Computed values

Formula	Space group	Case	Functional	Remark	Specific surface energy [J m-2]
Ag2Cu4Al	R3m	(11-20) surface, 5.5 Å film	optB88-vdW	doubtful: it includes the strain energy of another functional's geometry	1.44